When Ir in Fm-3m (in compression along [100], other stresses relaxed) is calculated with r²SCAN, the Ir–Ir bond length (most elongated bond, 0% compressive strain) is 2.718 Å, the Ir–Ir bond length (most elongated bond, 0.8% compressive strain) is 2.724 Å, the Ir–Ir bond length (most elongated bond, 2% compressive strain) is 2.734 Å, the Ir–Ir bond length (most elongated bond, 4% compressive strain) is 2.752 Å, the Ir–Ir bond length (most elongated bond, 6% compressive strain) is 2.772 Å and the Ir–Ir bond length (most elongated bond, 8% compressive strain) is 2.795 Å.